{"formula": "ordered Na0.5Li0.5Nb2O5", "sg": "C2/m, monoclinic", "xc": "DFT-PBEsol", "mean distance from Na to its 12 nearest neighbours [Å]": 2.797, "mean distance from Li to its 12 nearest neighbours [Å]": 2.793}